DFT results

## Si(100)-(2×1) with the dangling bond of every dimer atom saturated by one H, C atom (in C5H13AlO; bonded to 3 H and Al; one of 2 alike) of reacted AlMe2(OiPr) (inserted into a surface Si-Si bond), coverage 0.85 per nm²
r2SCAN on r2SCAN+rVV10 geometries results
remark: other products may be lower
ground-state Bader charge of C: -0.66 e
Bader atomic charge q(C) in the core-hole final state, hole charge counted: -1.35 e
number of electrons gained by the adsorbate on core-hole formation from Bader analysis, which overestimates the charge transfer: 0.17

## pristine monoclinic HfO2(-111), C atom (in C9H24HfN3; bonded to 2 H, N and C; one of 3 alike) of the adsorbed product of the step Hf(NEtMe)4 → Hf(NEtMe)3* + NEtMe*, coverage 0.76 per nm²
r2SCAN on r2SCAN+rVV10 geometries results
remark: the product may have lower forms
ground-state Bader charge of C: 0.41 e
Bader atomic charge q(C) in the core-hole final state, hole charge counted: -0.74 e
number of electrons gained by the adsorbate on core-hole formation from Bader analysis, which overestimates the charge transfer: 0.21
peak-to-peak variation of the initial-state carbon 1s shift among like atoms: 0.25 eV

## Ru [Fm-3m], C interstitial at the (111) CTB
r²SCAN results
carbon Bader net charge at the most energetically favourable site within the fault: -0.89 e
nearest-neighbour distance of C at the lowest-energy site in the fault: 1.967 Å
net atomic charge of C from Bader analysis, far from the fault: -0.90 e
C nearest-neighbour distance far from the fault plane: 2.016 Å
V_rel (far from the fault): 7.2 Å3

## Mo(110) with half a monolayer of O adsorbed at three-fold hollows in a (2×1) pattern, C atom (bonded to 3 H and Si; one of 3 alike) of intact adsorbed SiMe3Cl, coverage 0.89 per nm²
r2SCAN on r2SCAN+rVV10 geometries results
remark: at best metastable, as a reacted form is lower
ground-state Bader charge of C: -0.77 e
peak-to-peak variation of the initial-state carbon 1s shift among like atoms: 0.25 eV

## SiO2 (amorphous, 4.1 surface OH per nm²), C atom (in a molecule with no bond to the surface; bonded to 3 C and Ru; one of 3 alike) of intact adsorbed (2,4-dimethylpentadienyl)(ethylcyclopentadienyl)ruthenium, coverage 0.69 per nm²
r2SCAN on r2SCAN+rVV10 geometries results
remark: one small patch, and a learned potential made the glass; the surface is metastable, as it has a lower form
ground-state Bader charge of C: -0.09 e
Bader atomic charge q(C) in the core-hole final state, hole charge counted: -1.19 e
number of electrons gained by the adsorbate on core-hole formation from Bader analysis, which overestimates the charge transfer: 0.06
peak-to-peak variation of the initial-state carbon 1s shift among like atoms: 0.31 eV

## amorphous Al2O3 with 7.2 F per nm², C atom (bonded to 3 H and C) of intact adsorbed EtSH, coverage 0.90 per nm²
r2SCAN on r2SCAN+rVV10 geometries results
remark: one small patch, and a learned potential made the glass; the surface is metastable, as it has a lower form; a bond of the surface opens
ground-state Bader charge of C: -0.02 e
Bader atomic charge q(C) in the core-hole final state, hole charge counted: -1.11 e
number of electrons gained by the adsorbate on core-hole formation from Bader analysis, which overestimates the charge transfer: 0.07